crystal	symmetry	functional	result
Th2Se5	Pbcn	r²SCANh	calculated direct gap E_g^dir 1.61 eV
Cs2SnP2Se6	P21/c	BEEF-vdW	heat of formation -0.64 eV per atom